- LaRu in P6₃/mmc: DFT (r2SCAN) (remark: metallic, and in good metals electrons carry most of the heat) electronic heat conductivity λe at 300 K by the Wiedemann–Franz–Lorenz law 54 W m⁻¹ K⁻¹, B/G ratio 3.87, vl 3.92 km s⁻¹, transverse sound velocity 1.72 km s⁻¹, mean sound velocity vm 1.94 km s⁻¹, ΘD 196 K, minimum lattice contribution to the thermal conductivity 0.47 W m⁻¹ K⁻¹
- ScRu₂P₂ in I4/mmm: DFT (r2SCAN) (remark: metallic, and in good metals electrons carry most of the heat) electronic heat conductivity λe at 300 K by the Wiedemann–Franz–Lorenz law 35 W m⁻¹ K⁻¹, B/G ratio 1.95, vl 6.92 km s⁻¹, transverse sound velocity 3.82 km s⁻¹, mean sound velocity vm 4.25 km s⁻¹, ΘD 517 K, minimum lattice contribution to the thermal conductivity 1.4 W m⁻¹ K⁻¹
- Zr₂TiSi₂ in P4/mbm: DFT (r2SCAN) (remark: metallic, and in good metals electrons carry most of the heat) electronic heat conductivity λe at 300 K by the Wiedemann–Franz–Lorenz law 15 W m⁻¹ K⁻¹, B/G ratio 1.41, vl 7.13 km s⁻¹, transverse sound velocity 4.31 km s⁻¹, mean sound velocity vm 4.76 km s⁻¹, ΘD 543 K, minimum lattice contribution to the thermal conductivity 1.3 W m⁻¹ K⁻¹
- YRhGe in Pnma: DFT (r2SCAN) (remark: metallic, and in good metals electrons carry most of the heat) electronic heat conductivity λe at 300 K by the Wiedemann–Franz–Lorenz law 15 W m⁻¹ K⁻¹, vl 5.15 km s⁻¹, transverse sound velocity 2.78 km s⁻¹, mean sound velocity vm 3.10 km s⁻¹, ΘD 348 K, minimum lattice contribution to the thermal conductivity 0.85 W m⁻¹ K⁻¹
- Ti₂MoAl in P4/mmm: DFT (r2SCAN) (remark: metallic, and in good metals electrons carry most of the heat) electronic heat conductivity λe at 300 K by the Wiedemann–Franz–Lorenz law 27 W m⁻¹ K⁻¹, B/G ratio 2.28, vl 6.37 km s⁻¹, transverse sound velocity 3.35 km s⁻¹, mean sound velocity vm 3.75 km s⁻¹, ΘD 442 K, minimum lattice contribution to the thermal conductivity 1.1 W m⁻¹ K⁻¹
- Mg₃ZrRh₄ in R3̄m: DFT (r2SCAN) (remark: metallic, and in good metals electrons carry most of the heat) electronic heat conductivity λe at 300 K by the Wiedemann–Franz–Lorenz law 110 W m⁻¹ K⁻¹, B/G ratio 2.14, vl 5.47 km s⁻¹, transverse sound velocity 2.94 km s⁻¹, mean sound velocity vm 3.28 km s⁻¹, ΘD 392 K, minimum lattice contribution to the thermal conductivity 1.0 W m⁻¹ K⁻¹
- PtGa in P213: DFT (r2SCAN) (remark: metallic, and in good metals electrons carry most of the heat) electronic heat conductivity λe at 300 K by the Wiedemann–Franz–Lorenz law 26 W m⁻¹ K⁻¹, B/G ratio 3.07, vl 4.31 km s⁻¹, transverse sound velocity 2.05 km s⁻¹, mean sound velocity vm 2.31 km s⁻¹, ΘD 280 K, minimum lattice contribution to the thermal conductivity 0.77 W m⁻¹ K⁻¹
- Nb₄GaC₃ in P6₃/mmc: DFT (r2SCAN) (remark: metallic, and in good metals electrons carry most of the heat) electronic heat conductivity λe at 300 K by the Wiedemann–Franz–Lorenz law 21 W m⁻¹ K⁻¹, B/G ratio 1.54, vl 7.49 km s⁻¹, transverse sound velocity 4.42 km s⁻¹, mean sound velocity vm 4.89 km s⁻¹, ΘD 622 K, minimum lattice contribution to the thermal conductivity 1.7 W m⁻¹ K⁻¹
- CaAg₂GeSi in I4mm: DFT (r2SCAN) (remark: metallic, and in good metals electrons carry most of the heat) electronic heat conductivity λe at 300 K by the Wiedemann–Franz–Lorenz law 72 W m⁻¹ K⁻¹, B/G ratio 2.04, vl 4.66 km s⁻¹, transverse sound velocity 2.54 km s⁻¹, mean sound velocity vm 2.83 km s⁻¹, ΘD 312 K, minimum lattice contribution to the thermal conductivity 0.74 W m⁻¹ K⁻¹
- CaScPt₂Al in I4̄m2: DFT (r2SCAN) (remark: metallic, and in good metals electrons carry most of the heat) electronic heat conductivity λe at 300 K by the Wiedemann–Franz–Lorenz law 33 W m⁻¹ K⁻¹, B/G ratio 3.69, vl 4.14 km s⁻¹, transverse sound velocity 1.85 km s⁻¹, mean sound velocity vm 2.08 km s⁻¹, ΘD 227 K, minimum lattice contribution to the thermal conductivity 0.58 W m⁻¹ K⁻¹
- lanthanum platinum borocarbide in I4/mmm: DFT (r2SCAN) (remark: metallic, and in good metals electrons carry most of the heat) electronic heat conductivity λe at 300 K by the Wiedemann–Franz–Lorenz law 23 W m⁻¹ K⁻¹, B/G ratio 2.51, vl 5.17 km s⁻¹, transverse sound velocity 2.64 km s⁻¹, mean sound velocity vm 2.95 km s⁻¹, ΘD 369 K, minimum lattice contribution to the thermal conductivity 1.0 W m⁻¹ K⁻¹
- TaZn₃ in Pm3̄m: DFT (r2SCAN) (remark: metallic, and in good metals electrons carry most of the heat) electronic heat conductivity λe at 300 K by the Wiedemann–Franz–Lorenz law 65 W m⁻¹ K⁻¹, B/G ratio 1.75, vl 4.91 km s⁻¹, transverse sound velocity 2.80 km s⁻¹, mean sound velocity vm 3.11 km s⁻¹, ΘD 378 K, minimum lattice contribution to the thermal conductivity 0.98 W m⁻¹ K⁻¹
- Sc₂ZnAl₃ in R3̄m: DFT (r2SCAN) (remark: metallic, and in good metals electrons carry most of the heat) electronic heat conductivity λe at 300 K by the Wiedemann–Franz–Lorenz law 39 W m⁻¹ K⁻¹, B/G ratio 1.28, vl 7.17 km s⁻¹, transverse sound velocity 4.44 km s⁻¹, mean sound velocity vm 4.90 km s⁻¹, ΘD 561 K, minimum lattice contribution to the thermal conductivity 1.3 W m⁻¹ K⁻¹
- MnCu₄In in P6₃mc: DFT (r2SCAN) (remark: metallic, and in good metals electrons carry most of the heat) carrier thermal conductivity LσT at 300 K calculated with PBEsol 41 W m⁻¹ K⁻¹, B/G ratio 2.71, vl 4.70 km s⁻¹, transverse sound velocity 2.34 km s⁻¹, mean sound velocity vm 2.62 km s⁻¹, ΘD 326 K, minimum lattice contribution to the thermal conductivity 0.91 W m⁻¹ K⁻¹
- Mn₃Sn₂ in Pnma: DFT (r2SCAN) (remark: metallic, and in good metals electrons carry most of the heat) carrier thermal conductivity LσT at 300 K calculated with PBEsol 5.6 W m⁻¹ K⁻¹, B/G ratio 1.31, vl 4.43 km s⁻¹, transverse sound velocity 2.72 km s⁻¹, mean sound velocity vm 3.01 km s⁻¹, ΘD 339 K, minimum lattice contribution to the thermal conductivity 0.79 W m⁻¹ K⁻¹
- Y₃Pd₂AgIn₃ in P6̄2m: DFT (r2SCAN) (remark: metallic, and in good metals electrons carry most of the heat) electronic heat conductivity λe at 300 K by the Wiedemann–Franz–Lorenz law 21 W m⁻¹ K⁻¹, B/G ratio 2.34, vl 4.24 km s⁻¹, transverse sound velocity 2.21 km s⁻¹, mean sound velocity vm 2.48 km s⁻¹, ΘD 262 K, minimum lattice contribution to the thermal conductivity 0.61 W m⁻¹ K⁻¹